First-principles data

With rVV10, we obtain for MgIn2Ga [I-4m2] (remark: doubtful: it includes the strain energy of another functional's geometry) a formation energy of 0.0 eV per atom.
Calculations on intermetallic Ca<sub>5</sub>Cd<sub>4</sub>Sn [P4/mmm] with hybrid DFT (HSE06) yield a theoretical band gap of 0.0 eV.
With HSE06+D3(BJ), we obtain for C<sub>20</sub>H<sub>20</sub>F<sub>6</sub>O<sub>4</sub>PS<sub>12</sub> [P-1] (uniaxial [010] strain of +1.5%, laterally clamped) a theoretical band gap of 0.0 eV.
Calculations on Zn<sub>2</sub>Cd<sub>2</sub>SSe<sub>2</sub>Te [Amm2] with MS2 (remark: doubtful: it includes the strain energy of another functional's geometry) yield a formation energy of -0.5 eV per atom.
Calculations on intermetallic Mn<sub>6</sub>ZnSn [P-6m2] (cell parameters taken from Mn<sub>6</sub>ZnGe) with hybrid DFT (HSE06) yield a theoretical band gap of 0.0 eV.
Calculations on cobalt platinum palladium silicide (CoPtPd<sub>6</sub>Si<sub>8</sub>) [Pm] with DFT-PBEsol yield a formation energy of -0.6 eV per atom.
With DFT-PBEsol, we obtain for barium vanadium oxide (BaVO<sub>3</sub>) [P2<sub>1</sub>/m] (cell parameters taken from SrVO<sub>3</sub>) a shear modulus (Hill average) of 18.06 GPa, a Young's modulus (Hill average) of 51.35 GPa, a largest spin moment on one atom of 0.746 μB, a Poisson's ratio (Hill average) of 0.421, a longitudinal speed of sound in a polycrystal of 5.023 km/s and a transverse speed of sound in a polycrystal of 1.851 km/s.
With hybrid DFT (HSE06), we obtain for molybdenum sulfide (MoS<sub>2</sub>) [Pa-3] (pressurized to 2 GPa) a magnetic moment of 0.7 μB per atom.